According to PBEsol, Au₅Ca (F-43m) has an E_form of -0.40 eV atom⁻¹. At the MS-PBEl level, Mg4Sb2O (I4/mmm) shows an E_form of -0.97 eV atom⁻¹. At the LDA level, ZrScN (P-6m2) shows an E_form of -1.54 eV atom⁻¹. According to r2SCAN, PdTi₆Sb₂ (P-62m) has an E_form of -0.48 eV atom⁻¹. At the AM05 level, BiLuAg₂Te₄ (P2/m) shows an E_form of -0.42 eV atom⁻¹. According to HSE06, Mg2NbN3 (C2/c) has an E_form of -1.10 eV atom⁻¹. At the PET-OMAD-S (machine-learned potential) level, Y₄Lu (I4/m) shows an E_form of 0.08 eV atom⁻¹. According to LAK, Al₄PtRh₃ (P4/mmm) has an E_form of -1.07 eV atom⁻¹.